First-principles data

According to r2SCAN+D4, averaged at 300 K, zirconium chloronitride in R-3m has an average effective mass of holes of 1.20 m₀.
According to r2SCAN, averaged at 300 K, LiNbO3-type ZnGeO3 in R3c has an average effective mass of holes of 2.98 m₀.
At the r2SCAN+rVV10, averaged at 300 K level, corrosive sublimate in R-3m shows an average effective mass of holes of 1.768 m₀.
At the r2SCAN+rVV10, averaged at 300 K level, Ge2P2Se6 in R-3 shows an average effective mass of holes of 0.77 m₀.
According to r2SCAN, averaged at 300 K, ZrBrCl in C2/m has an average effective mass of holes of 1.24 m₀.
At the r2SCAN, averaged at 300 K level, Rb2AgSbCl6 in Fm-3m shows an average effective mass of holes of 0.454 m₀.
According to r2SCAN+rVV10, averaged at 300 K, YSeCl in Pmmn has an average effective mass of holes of 0.76 m₀.
According to r2SCAN+rVV10, averaged at 300 K, In3AsSe2I2 in Imm2 has an average effective mass of holes of 0.97 m₀.
According to r2SCAN, averaged at 300 K, Si17N21 in C2/m has an average effective mass of holes of 0.87 m₀.
At the a calculation of effective masses (r2SCAN on HSE06's structure, without spin-orbit coupling) level, zinc tin diphosphide in Pmc2_1 shows an average effective mass of holes of 0.62 m₀, a conduction-band density of states effective mass of 0.22 m₀, a smallest principal value of the conduction-band effective mass tensor of 0.14 m₀, an effective electron mass m_n* in the direction of largest mass of 0.24 m₀, an energy of the next band above the CBM at the same k-point, relative to the CBM of 0.12 eV and a density of states effective mass of holes m_dh of 0.80 m₀.
According to r2SCAN, averaged at 300 K, Li3MnCuAs2 in Pmm2 has an average effective mass of holes of 0.72 m₀.
At the r2SCAN, averaged at 300 K level, LiZnSbO4 in Imma shows an average effective mass of holes of 3.03 m₀.
At the r2SCAN, averaged at 300 K level, LiHg2GaS4 in I-42m shows an average effective mass of holes of 0.88 m₀.
According to r2SCAN+rVV10, averaged at 300 K, Bi2S2IBr in Pmm2 has an average effective mass of holes of 0.78 m₀.
According to r2SCAN+U, averaged at 300 K, rhombohedral La2NiMnO6 in R-3 has an average effective mass of holes of 0.93 m₀.
At the r2SCAN, averaged at 300 K level, In2O2(CN2) in P-3m1 shows an average effective mass of holes of 2.07 m₀.
At the r2SCAN+rVV10, averaged at 300 K level, wurtzite GeSi shows an average effective mass of holes of 0.36 m₀.
According to r2SCAN, averaged at 300 K, Be2SnS4 in I-4 has an average effective mass of holes of 1.02 m₀.
According to r2SCAN, averaged at 300 K, TlPb4CuTe5 in I-4 has an average effective mass of holes of 0.646 m₀.
According to r2SCAN, averaged at 300 K, SrCd2P2 in P-3m1 has an average effective mass of holes of 0.43 m₀.
At the r2SCAN, averaged at 300 K level, MnSb2O4 in P42/mbc shows an average effective mass of holes of 5.10 m₀.
At the r2SCAN+rVV10, averaged at 300 K level, aurous iodide in I4_1/amd shows an average effective mass of holes of 0.78 m₀.
At the r2SCAN, averaged at 300 K level, KLaCdO3 in R3m shows an average effective mass of holes of 2.30 m₀.
According to r2SCAN+rVV10, averaged at 300 K, LaI5 in P21/m has an average effective mass of holes of 0.80 m₀.